First-principles data

compound, symmetry, system, functional, result
rhombohedral molybdenum sulfide selenide (MoSeS), #166, -, r²SCAN+D4, magnetization M 0.00 μ_B/atom
tetragonal AlNi₆Ta, #123, pair: Al Ta, "PET-OMATPES, in a cluster expansion on structures that the potential relaxed and DFT didn't", order–disorder temperature T_OD from a cluster expansion (CE) of ML-potential energies 719 K; complete disordering temperature (MLIP-based cluster expansion) 732 K; anti-site defect concentration at T = 1000 K (MLIP-trained CE) 50 %; E_ord (MLIP-CE) 14 meV per atom